| formula | symmetry | case | functional | remark | ionization potential [eV] | observed |
|---|---|---|---|---|---|---|
| cesium hexaiodostannate double perovskite | - | (111) surface, 13.9 Å slab | r2SCAN | - | 6.00 | Cs2SnI6 (Fm-3m): ionisation energy = 5.92 eV (approximate value, X-ray photoelectron spectroscopy) |
| MoSe2 | - | V substituting for Mo in a sheet, 14.3% V | SCAN | - | 5.56 | - |
| AlInN2 | Pmc21 | (010) surface, 17.3 Å slab | RPBE | - | 4.98 | - |
| HAlO2 | Cmc21 | sheet, 3 layers | PBE+D3(BJ) | - | 5.72 | - |
| cadmium hafnate (CdHfO3) | R3c | (11-20) surface, 8.3 Å slab | r2SCAN | - | 6.51 | - |
| KO3Br | R3m | (11-20) surface, 11.8 Å slab | r2SCAN | - | 6.75 | - |
| germanium monohydride (GeH) | P-3m1 | two-dimensional structure, 1L | LDA | - | 5.00 | - |
| Al2InP2As | P3m1 | (11-20) surface, 10.0 Å slab | PBEsol+D3 | - | 5.44 | - |
| Na2MgCl4 | Pbam | (100) surface, 6.9 Å film | PBEsol | - | 6.92 | - |
| In2PAs | P3m1 | (11-20) surface, 8.4 Å slab | HSE06@PBE | - | 5.58 | - |
| HgPb3SeTe3 | Amm2 | (010) surface, 6.1 Å slab | PBE | - | 4.38 | - |
| 3C-silicon carbide | - | (110) surface, 6.2 Å layer with hydrogen surface passivation | r2SCAN | - | 5.35 | - |
| GaInSSe | P63mc | two-dimensional structure, 1L | rev-vdW-DF2 | doubtful | 6.08 | - |
| Al2PSb | R3m | (11-20) surface, 8.3 Å slab | PBEsol | - | 5.17 | - |
| BN | P-6m2 | sheet, 4 layers | LDA | doubtful | 6.14 | - |
| GaCsS2-mC16 | - | (001) surface, 5.5 Å slab | PBE | - | 4.97 | - |